DFT results

Crystal; Space group; Method; Result; lab value
HoNbBS; P63mc; GGA-PBE; bulk elastic modulus 132 GPa; -
perovskite potassium magnesium fluoride; -; HSE; "calculated minimum vertical gap between the valence and conduction bands 9.76 eV; D_calc 3.11 g/cc; ΔE vs. competing phases -18 meV atom⁻¹"; density = 3.2 g/cm³
K2HgPb; Cmcm; r²SCAN; enthalpy of formation -0.3 eV per atom; -
Co16 Ge7 Zr6; Fm-3m, no. 225; r²SCAN; "largest atom-resolved magnetic moment 1.37 μB; μ_0M_s 0.00 T; Fermi-level spin polarization magnitude 0.0 %; energy advantage of parallel spin alignment over the best alternative arrangement -43 meV per magnetic atom"; -
Ca1 Co2 Mn1 O6; P-6c2, no. 188; r²SCAN; magnetic moment per atom 0.3 μB/atom; -
YbBr2; P42/mnm; r²SCAN; enthalpy of formation -2.2 eV per atom; -
hexagonal RbNiF3; P63/mmc; r²SCAN+U; magnetic moment per atom 0.1 μB/atom; saturation moment per atom = 0.152 μB (6H hexagonal perovskite, 4.2 K)
Ni1 S3; P4/nmm, no. 129; GGA-PBE; "D_calc 2.07 g/cc; ΔE vs. competing phases 147 meV atom⁻¹; cohesion energy 3.56 eV per atom"; -
Na2MgF4; I4/mmm; HSE; calculated band-gap energy 8.2 eV; -
Nb5 Ni2 Os11; Cmmm, no. 65; r²SCAN; volume 15 Å³/atom; -
I1 La4 Mg1 Mn4; P4/m, no. 83; GGA-PBE; volume 26 Å³/atom; -
Li3MgCd2P3; I-4m2; HSE; calculated band-gap energy 2.0 eV; -
K2LiNbF6; I4/mmm; r²SCAN; volume 14 Å³/atom; -
Br1 Cl3 Eu2; Pmn2_1, no. 31; GGA-PBE; enthalpy of formation -2.3 eV per atom; -
pyrite-type copper ditelluride; -; r²SCAN; volume 24 Å³/atom; -
Hf8 La5 Lu3 O28; C2, no. 5; r²SCANh; magnetic moment per atom 0.0 μB/atom; -